First-principles data

hybrid DFT (HSE06) predicts that N(Ga) in GaN (in its lowest form at each charge) (remark: a charge isn't stable at this strain; not checked against measurements) has a (+1/0) charge transition level above the VBM at +2% biaxial strain in the (001) plane of 1.771 eV.
hybrid DFT (HSE06) gives Cr(La) in hexagonal La2O3 (in its lowest form at each charge) (remark: the supercell may bias an open shell's anisotropy; a charge isn't stable at this strain; not checked against measurements) a (+1/0) charge transition level above the VBM at +2% biaxial strain in the (001) plane of 2.771 eV.